Calculations on Sr3FeN3 (P63/m) with r2SCAN yield a net magnetization of 0.00 μ_B/atom. Calculations on YSc(BO3)2 (R-3) with r2SCAN yield a net magnetization of 0.00 μ_B/atom.